First-principles data

Calculations on C in an interstitial site at the commensurate B20 CoSi(001)/TiN(111) interface with N termination on the TiN side (one solute atom per 1.15 nm², matched at 6:15 surface cells, rotated by 0°, TiN strained by 1.5% and -2.4%) with r²SCAN (remark: not checked against measurements; an idealized interface, with no sites tried inside the TiN; may not be fully relaxed; the host has moments that may be an artifact; the interface was relaxed in a higher electronic state) yield a free-surface segregation energy from an interstitial site in bulk CoSi (negative if bound) (solute on the TiN fracture surface) of -3.83 eV.
With r²SCAN, we obtain for interstitial N at the coincidence interface of B20 CoSi(001) with bcc Ta(110) (one solute atom per 1.15 nm², matched at 6:15 surface cells, rotated by 1°, Ta strained by 2.7% and -3.2%) (remark: not checked against measurements; an idealized interface, with no sites tried inside the Ta; the host has moments that may be an artifact; the interface was relaxed in a higher electronic state; the conductor would break within itself first) a free-surface segregation energy from an interstitial site in bulk CoSi (negative if bound) (solute on the CoSi fracture surface) of -3.16 eV.
With r²SCAN, we obtain for interstitial O at the coincidence interface of B20 CoSi(001) with O-terminated α-quartz SiO2(0001) (one solute atom per 1.54 nm², matched at 8:7 surface cells, rotated by 0°, SiO2 strained by 2.9% and 1.8%) (remark: not checked against measurements; an idealized interface, with no sites tried inside the SiO2; the partner has distorted; may not be fully relaxed; the host has moments that may be an artifact; the interface was relaxed in a higher electronic state; the conductor would break within itself first; the fracture surfaces are metastable; the bare oxygen-rich face may have a lower form) a free-surface segregation energy from an interstitial site in bulk CoSi (negative if bound) (solute on the CoSi fracture surface) of -4.62 eV.
Calculations on interstitial O at the coincidence interface of B20 CoSi(001) with Ti(0001) (one solute atom per 1.15 nm², matched at 6:15 surface cells, rotated by 0°, Ti strained by 3.4% and -0.5%) with r²SCAN (remark: not checked against measurements; an idealized interface, with no sites tried inside the Ti; the partner has distorted; may not be fully relaxed; the host has moments that may be an artifact; the interface was relaxed in a higher electronic state; the conductor would break within itself first) yield a free-surface segregation energy from an interstitial site in bulk CoSi (negative if bound) (solute on the Ti fracture surface) of -7.17 eV.